| Compound | Symmetry | Case | Functional | Remark | Result |
|---|---|---|---|---|---|
| cubic RuNiPtGa | F-43m | keeping the RuNiPtAl lattice | DFT (LDA) | - | magnetization M 0.00 μ_B/atom |
| tetragonal ordered Cs0.5K0.5HBr2 | I422 | - | PET-MAD-S 1.6 (machine-learned potential) | - | atomic volume 31.8 A^3/atom |
| monoclinic CrAu5 | C2/m | - | BEEF-vdW | doubtful: it includes the strain energy of another functional's geometry | formation energy per atom 0.09 eV atom⁻¹ |
| Sr2BiSbO4BrCl | Pm | at 2 GPa | hybrid DFT (HSE06) | - | calculated E_g^dir 4.808 eV |
| cubic Nb (niobium) | Im-3m | ε = -3% along [001], all other strain components zero | ADP (force field) | - | elastic strain energy 12.52 meV/atom; uniaxial stress σ (positive in tension) -7.711 GPa |
| monoclinic Sr4SbNBr2 | P2_1/m | - | hybrid DFT (HSE06) | - | mean distance between the nitrogen site and the 6 closest atoms 2.726 Å |
| tetragonal Pb2MgSi2O7 | P-42_1m | - | DFT (LDA) | - | formation energy per atom -2.65 eV atom⁻¹ |
| tetragonal Fe5Pt2PdNi2 | P4/mmm | - | DFT-PBEsol | - | atomic volume 12.4 A^3/atom |
| hexagonal TiWMo2Co12 | P-6m2 | - | PET-OMat-S (machine-learned potential) | - | formation energy per atom -0.13 eV atom⁻¹ |
| hexagonal RbKCsP | P6_3mc | - | hybrid DFT (HSE06) | - | calculated bandgap energy 0.47 eV |
| tetragonal KGdRu2O6 | P4/mmm | - | DFT-PBEsol | - | density ρ 7.036 g cm⁻³; average nearest-neighbour interatomic distance 2.077 Å; unit cell dimension a 3.932 Å; lattice parameter c 7.548 Å; mean distance between the gadolinium site and the 12 closest atoms 2.620 Å |
| HfAg4Zn | F-43m | - | PET-OMat-S (machine-learned potential) | - | formation energy per atom 0.16 eV atom⁻¹ |